DFT results

With r²SCAN, we obtain for SrTa4O11 [P6322] a position of the strongest Raman peak of 147 1/cm, a % of total integrated Raman intensity in the dominant peak of 30, an absolute Raman efficiency of the dominant peak of 240 ×10⁻⁹ per cm per sr, a Raman scattering efficiency dS/dΩ summed over all modes of 800 ×10⁻⁹ per cm per sr and a mean ε∞ of 4.77.
Calculations on sulvanite-type Cu3TaSe4 [P-43m] with r²SCAN yield a position of the strongest Raman peak of 248 1/cm, a % of total integrated Raman intensity in the dominant peak of 54, an absolute Raman efficiency of the dominant peak of 2300 ×10⁻⁹ per cm per sr, a Raman scattering efficiency dS/dΩ summed over all modes of 4200 ×10⁻⁹ per cm per sr and a mean ε∞ of 6.56.
With r²SCAN, we obtain for L21 AlCo2Zr a position of the strongest Raman peak of 209 1/cm.
Calculations on AsBBa3O3 [#194] with r²SCAN yield a position of the strongest Raman peak of 128 1/cm, a % of total integrated Raman intensity in the dominant peak of 79, an absolute Raman efficiency of the dominant peak of 360 ×10⁻⁹ per cm per sr, a Raman scattering efficiency dS/dΩ summed over all modes of 450 ×10⁻⁹ per cm per sr and a mean ε∞ of 4.82.